Q: What does r2SCAN meta-GGA give for an O atom (bonded to 1 In and 2 Ga; to 1 In, 2 Ga and 1 Zn without the defect; 3.42 Å from the defect) at an O vacancy (charge 0; the missing O was bonded to 2 In and 1 Ga; nearest metals Ga at 1.2 Å, In at 1.8 Å, In at 2.6 Å, Ga at 3.3 Å and Zn at 3.6 Å) in underdense amorphous InGaZnO$_4$ of density 5.53 g/cm³ (remark: such values missed their lab check; a learned potential made the glass)?
A: The C_Q (e²qQ/h) of ¹⁷O is 5.90 MHz and the asymmetry parameter η of the electric field gradient tensor is 0.15.